Calculated properties

[hybrid DFT (HSE06)] zinc-blende SiGe [F-43m], Ag on Si's site, an ordered alloy, charge -1, spin 1, about C3v symmetry, nucleus: Ag with 4 Ge at 2.44 to 2.51 Å, part of the defect and with the most spin (remark: the ground state is unsure): local spin population from Voronoi analysis = 0.291 electrons, s-projected spin magnetization within the atom's PAW sphere = -0.003 electrons, N_p↑ − N_p↓ in the atom's PAW sphere = 0.043 electrons, d-orbital spin population in the atom's PAW sphere = 0.074 electrons